When ZnHgSeTe (P3m1, #156) is calculated with PET-OMat-S (machine-learned potential), the c44 is 14.39 GPa, the ν_H is 0.330, the v_L (polycrystal) is 3.076 km/s, the transverse wave speed c_T in a polycrystalline solid is 1.551 km/s and the Θ_D (elastic) is 166.3 K. We ran PET-OMAD-S (machine-learned potential) on SnSi2Ge3 (P3m1) and found that its c44 is 28.67 GPa. When quicksilver (R-3m, #166) is calculated with DFT (PBE), the c44 is 5.89 GPa. We ran PET-OMat-S (machine-learned potential) on Hf4Al2CN (P-3m1, #164) and found that its c44 is 99.97 GPa.